Calculations on an O atom (of a hydroxyl; neighbours Zn at 2.05 Å (which has 5 O), In at 2.21 Å (5 O), In at 2.50 Å (7 O); H at 0.979 Å; 0.98 Å from the defect) at interstitial H (charge -1; as a hydroxyl; nearest metals Zn at 2.6 Å, In at 2.9 Å, In at 2.9 Å, Ga at 3.0 Å and In at 3.1 Å) in amorphous indium gallium zinc oxide with an atomic ratio of In:Ga:Zn = 3:1:1 with HSE06 ΔSCF on r2SCAN geometries (remark: a learned potential made the glass; it may ionize in a larger cell; metals trap two of the electrons, and in HSE06 such forms are almost never as stable as charge +1; without the cell's charged background, about 0.2 eV higher per unit of positive charge) yield a core-level O 1s binding-energy shift (relative to its element's mean in the defect-free film) of 0.32 eV. Calculations on the gas-phase dissociation W(vtms)(CO)4 → W(CO)4 + SiMe3(vinyl) (vtms: vinyltrimethylsilane) with r2SCAN-D4//ωB97X-D3(BJ) (remark: not checked against measurements) yield a bond dissociation energy at 0 K of 2.05 eV. Calculations on a complex of a substitutional Ge atom and a substitutional Mg atom (GeC–MgC) in diamond (C) (charge -1, spin 1/2, about Cs symmetry, nucleus: C with 4 C at 1.52 to 1.55 Å, 4.27 Å from the atom with the most spin) with HSE06 hybrid DFT yield a principal ¹³C hyperfine value (smallest in size) of 18.7 MHz, a principal ¹³C hyperfine value (middle in size) of 19.0 MHz, a principal ¹³C hyperfine value (largest in size) of 22.5 MHz and a core-polarization part of the isotropic ¹³C hyperfine coupling of -0.47 MHz. With r2SCAN meta-GGA, we obtain for diffusion of the Li_Zn-V_Zn complex in cubic SZn (path: the lowest for long-range travel, charge -3) (remark: the pair may not be bound; not checked against measurements) a lowest principal value of the saddle's elastic dipole less the ground state's orientation average (positive if it expands the crystal) of -3.8 eV, a middle principal value of the saddle's elastic dipole less the ground state's orientation average (positive if it expands the crystal) of -1.0 eV and a highest principal value of the saddle's elastic dipole less the ground state's orientation average (positive if it expands the crystal) of 2.6 eV.